[r2SCAN meta-GGA] Sc9Zr4Re23 (space group P31m), (11-20) surface: surface energy σ = 2.68 J m-2
[r2SCAN meta-GGA] ScGa3N4 (scandium gallium nitride) (space group Cm), (1 0 -1) slab: surface energy σ = 1.66 J m-2
[r2SCAN meta-GGA] orthorhombic perovskite gadolinium orthogallate, (1 2 0) slab: surface energy σ = 1.48 J m-2
[r2SCAN+rVV10] B5AsP4 (space group I-4), (2 1 1) slab: surface energy σ = 2.41 J m-2
[r2SCAN+rVV10] BeGa2Te4 (beryllium gallium telluride) (space group I-4), (1 0 0) slab: surface energy σ = 0.57 J m-2
[r2SCAN meta-GGA] Sc2Ru3Ga intermetallic (space group Cmmm), (1 3 1) slab: surface energy σ = 1.99 J m-2
[r2SCAN meta-GGA] Ba4Al5SiAsO12 (space group I-4), (1 0 0) slab: surface energy σ = 1.06 J m-2
[r2SCAN+rVV10] Mg2Cd8Be10Se15S5 (space group Pc), (0 1 0) slab: surface energy σ = 0.52 J m-2
[r2SCAN meta-GGA] HfTi3N4 (hafnium titanium nitride) (space group P63/mmc), (10-10) slab: surface energy σ = 2.01 J m-2
[r2SCAN meta-GGA] CdZn(NH2)F3 (space group Cmc21), (1 1 1) slab: surface energy σ = 0.45 J m-2
[r2SCAN meta-GGA] Na3BO4 (space group P21/c), (001) surface (remark: perhaps lowered by a distortion): surface energy σ = 0.54 J m-2
[r2SCAN meta-GGA] CaFe3Ti4O12 (space group Im-3), (100) surface: surface energy σ = 2.34 J m-2
[r2SCAN+rVV10] Sc2TiO5 (space group Cmcm), (100) surface: surface energy σ = 1.11 J m-2
[r2SCAN meta-GGA] HoPd2Ge (space group Pnma), (101) surface: surface energy σ = 1.35 J m-2
[r2SCAN meta-GGA] TiPd4Zn3 (space group P21), (12-2) surface: surface energy σ = 1.43 J m-2
[GGA-PBEsol] Zr3Os3SiP2 (space group P-62m), (21-31) slab: surface energy σ = 2.42 J m-2
[r2SCAN meta-GGA] ZnAlAsS (space group R3m), (01-18) surface: surface energy σ = 0.71 J m-2
[r2SCAN meta-GGA] LaCuAl3 intermetallic (space group C2/m), (0 0 1) slab: surface energy σ = 0.51 J m-2
[GGA-PBEsol] Ta5C3N3 (space group C2/m), (13-3) surface: surface energy σ = 1.55 J m-2
[r2SCAN meta-GGA] Ga3BN4 (space group Cm), (1 0 -1) slab: surface energy σ = 1.63 J m-2
[r2SCAN meta-GGA] MgZnBeTe3 (magnesium zinc beryllium telluride) (space group Cc), (0 1 0) slab: surface energy σ = 0.32 J m-2
[DFT-LDA] TaW2Co2NiB3 (space group P21/c), (010) surface, no spin: surface energy σ = 4.00 J m-2
[r2SCAN meta-GGA] SrCaSiO4 (calcium strontium orthosilicate) (space group Pnma), (1 0 1) slab: surface energy σ = 1.17 J m-2
[r2SCAN meta-GGA] ScAg3Hg2 intermetallic (space group C2/m), (0 0 1) slab: surface energy σ = 0.57 J m-2
[r2SCAN meta-GGA] Pt5Ga3 intermetallic (space group Cmmm), (1 1 1) slab: surface energy σ = 1.39 J m-2
[r2SCAN meta-GGA] TaW2Pd intermetallic (space group P42/mmc), (2 1 0) slab: surface energy σ = 2.99 J m-2
[r2SCAN meta-GGA] AlSF (space group P42/mmc), (1 1 2) slab: surface energy σ = 0.85 J m-2
[r2SCAN meta-GGA] Hf4ReMnIr2 intermetallic (space group R-3m), (01-18) slab, non-spin-polarized: surface energy σ = 2.64 J m-2
[r2SCAN meta-GGA] Ho3Cu3AlSi2 (space group Cmc21), (312) surface (remark: perhaps lowered by a distortion): surface energy σ = 1.32 J m-2
[RPBE] CoRu intermetallic (space group Pmma), (1 1 1) slab: surface energy σ = 2.34 J m-2
[r2SCAN meta-GGA] Au7Hg intermetallic (space group I4/mmm), (1 1 2) slab (remark: perhaps lowered by a distortion): surface energy σ = 0.76 J m-2
[r2SCAN meta-GGA] CuSiAsS (space group R3m), (11-20) slab: surface energy σ = 0.63 J m-2